Simulation summary

| Crystal | Space group | System | Method | Remark | Result |
|---|---|---|---|---|---|
| 4H-SiC | - | Si antisite on the C site complexed with a H interstitial, C_h site, net magnetic moment 1 μB at q = 0 and 0 μB at q = -1, not the lowest-energy form but a metastable one at q = -1 | HISS + one-dimensional multiphonon theory with HSE06 coupling | one charge is never the lowest (negative U); such values missed their lab check badly, and real capture can be far faster | direct MPE electron capture cross section at 300 K (initial charge 0) 3.2e-16 cm² |
| β-Si3N4 | - | C substitutional on Si complexed with the N vacancy, on N bonded to 3 Si at 1.73 Å on average, magnetization 0 μB per cell at charge +1 and 1 μB per cell at charge 0 | DD-r2SCAN + one-dimensional multiphonon theory with HSE06 coupling | such values missed their lab check badly, and real capture can be far faster | σp (direct multiphonon, 300 K, q = 0) 5.4e-22 cm² |
| AlN | - | Si substitutional on Al complexed with the Al vacancy, total magnetization (μB): 1 for q = -1, 0 for q = -2, metastable minimum for q = -1 | r2SCAN + one-dimensional multiphonon theory with HSE06 coupling | from an extrapolated curve; other routes probably dominate; such values missed their lab check badly, and real capture can be far faster | σp (direct multiphonon, 300 K, q = -2) 6.6e-20 cm² |
| HfZrO4 | Pc, no. 7 | W substitutional on Hf complexed with a H interstitial, total magnetization (μB): 2 for q = -1, 1 for q = -2, metastable minimum for q = -1 | HISS + one-dimensional multiphonon theory with HSE06 coupling | such values missed their lab check badly, and real capture can be far faster | direct MPE electron capture cross section at 300 K (initial charge -1) 2.9e-16 cm² |
| Si | - | substitutional B complexed with a Cr interstitial, total spin moment of 4 μB in the +1 charge state and 5 μB in the 0 charge state | HSE06 + one-dimensional multiphonon theory | from an extrapolated curve; such values missed their lab check badly, and real capture can be far faster | σp (direct multiphonon, 300 K, q = 0) 5.1e-15 cm²; σp (direct multiphonon, 150 K, q = 0) 5.4e-15 cm²; σp (direct multiphonon, 450 K, q = 0) 4.7e-15 cm²; nonradiative hole capture coefficient at 300 K, direct multiphonon emission, for a centre initially in charge state 0 7.9e-08 cm³/s; activation energy of the hole capture cross section near 300 K for charge state 0 0.00 eV |
| α-quartz SiO2 | P3221, no. 154 | B interstitial, total magnetization (μB): 1 for q = +2, 0 for q = +1, metastable minimum for q = +1 | r2SCAN + one-dimensional multiphonon theory with HSE06 coupling | one charge is never the lowest (negative U); one vibration describes it poorly; other routes probably dominate; depends on where the coupling is taken; such values missed their lab check badly, and real capture can be far faster | direct MPE electron capture cross section at 300 K (initial charge +2) 3.4e-16 cm² |
| bixbyite In2O3 | - | Sn substitutional on In complexed with the O vacancy, on In bonded to 6 O at 2.19 Å on average, magnetization 1 μB per cell at charge +2 and 0 μB per cell at charge +1 | r2SCAN + one-dimensional multiphonon theory with HSE06 coupling | one charge is never the lowest (negative U); the pair isn't bound at some charges; from an extrapolated curve; near or past the s-wave limit, so it only shows fast capture; such values missed their lab check badly, and real capture can be far faster | direct MPE electron capture cross section at 300 K (initial charge +2) 7.4e-12 cm² |
| monoclinic InGaZnO4 | P2/m, no. 10 | native O interstitial complexed with a native O interstitial, no cation disorder, net spin moment per supercell 1 μB in charge state -1 and 0 μB in charge state -2 | HISS + one-dimensional multiphonon theory with HSE06 coupling | one charge is never the lowest (negative U); the pair isn't bound at some charges; other routes probably dominate; such values missed their lab check badly, and real capture can be far faster | direct MPE electron capture cross section at 300 K (initial charge -1) 1.1e-18 cm² |
| α-Al2O3 | R-3c, no. 167 | Ta substitutional on Al, total magnetization (μB): 1 for q = -3, 0 for q = -4, metastable minimum for q = -3 | HSE06 + one-dimensional multiphonon theory | one charge is never the lowest (negative U); an unsure charge correction; other routes probably dominate; the repulsion is overstated; such values missed their lab check badly, and real capture can be far faster | direct MPE electron capture cross section at 300 K (initial charge -3) 5.1e-23 cm²; direct MPE electron capture cross section at 150 K (initial charge -3) 1.6e-24 cm²; direct MPE electron capture cross section at 450 K (initial charge -3) 2.4e-22 cm²; nonradiative electron capture coefficient at 300 K, direct multiphonon emission, for a center initially in charge state -3 9.6e-16 cm³/s; apparent activation energy for thermally activated electron capture, from σn(T) near 300 K, capture at charge -3 0.11 eV |
| Ge | - | substitutional Al complexed with substitutional Ga, total spin moment of 1 μB in the -1 charge state and 0 μB in the -2 charge state | HISS + one-dimensional multiphonon theory with HSE06 coupling | the pair isn't bound at some charges; other routes probably dominate; such values missed their lab check badly, and real capture can be far faster | direct MPE electron capture cross section at 300 K (initial charge -1) 2.9e-19 cm² |
| GaN | - | K substitutional on Ga, total spin moment of 0 μB in the +2 charge state and 1 μB in the +1 charge state | r2SCAN + one-dimensional multiphonon theory with HSE06 coupling | the spin is unsure; may be a broken-symmetry spin state; the carrier changes its orbital on the way; one charge would lose its carrier to a band; from an extrapolated curve; such values missed their lab check badly, and real capture can be far faster | σp (direct multiphonon, 300 K, q = +1) 5.9e-19 cm² |
| rutile SnO2 | P42/mnm | Re on Sn's site, net spin 1 μB at charge +2 and 2 μB at charge +1 | HSE06 + one-dimensional multiphonon theory | depends on where the coupling is taken; such values missed their lab check badly, and real capture can be far faster | σp (direct multiphonon, 300 K, q = +1) 7.1e-21 cm²; σp (direct multiphonon, 150 K, q = +1) 3.6e-22 cm²; σp (direct multiphonon, 450 K, q = +1) 4.6e-20 cm²; nonradiative hole capture coefficient at 300 K, direct multiphonon emission, for a centre initially in charge state +1 7e-14 cm³/s; activation energy of the hole capture cross section near 300 K for charge state +1 0.12 eV |
| beta-Ga2O3 | C2/m | Hf on Ga's site next to a vacancy of Ga, on the Ga site with 4 O neighbours at a mean 1.84 Å and the Ga site with 4 O neighbours at a mean 1.84 Å, net spin 2 μB at charge +2 and 1 μB at charge +1 | HISS + one-dimensional multiphonon theory with HSE06 coupling | one charge is never the lowest (negative U); the pair isn't bound at some charges; the carrier changes its orbital on the way; one vibration describes it poorly; the host also self-traps holes; from an extrapolated curve; other routes probably dominate; the repulsion is overstated; such values missed their lab check badly, and real capture can be far faster | σp (direct multiphonon, 300 K, q = +1) 7e-21 cm² |
| ZnO | - | Na substitutional on Zn complexed with the O vacancy, total spin moment of 0 μB in the +1 charge state and 1 μB in the 0 charge state | DD-r2SCAN + one-dimensional multiphonon theory with HSE06 coupling | one charge is never the lowest (negative U); from an extrapolated curve; other routes probably dominate; near or past the s-wave limit, so it only shows fast capture; such values missed their lab check badly, and real capture can be far faster | direct MPE electron capture cross section at 300 K (initial charge +1) 2.6e-13 cm² |
| monoclinic HfO2 | - | Y substitutional on Hf complexed with a H interstitial, total spin moment of 0 μB in the 0 charge state and 1 μB in the -1 charge state | HSE06 + one-dimensional multiphonon theory | one charge is never the lowest (negative U); from an extrapolated curve; such values missed their lab check badly, and real capture can be far faster | direct MPE electron capture cross section at 300 K (initial charge 0) 5.3e-16 cm²; direct MPE electron capture cross section at 150 K (initial charge 0) 6.1e-17 cm²; direct MPE electron capture cross section at 450 K (initial charge 0) 1.5e-15 cm²; nonradiative electron capture coefficient at 300 K, direct multiphonon emission, for a center initially in charge state 0 4.9e-09 cm³/s; apparent activation energy for thermally activated electron capture, from σn(T) near 300 K, capture at charge 0 0.08 eV |
| rutile TiO2 | P42/mnm | Mn on Ti's site, net spin 4 μB at charge -1 and 5 μB at charge -2 | DD-r2SCAN + one-dimensional multiphonon theory with HSE06 coupling | depends on the cell's size; from an extrapolated curve; such values missed their lab check badly, and real capture can be far faster | direct MPE electron capture cross section at 300 K (initial charge -1) 1.3e-15 cm² |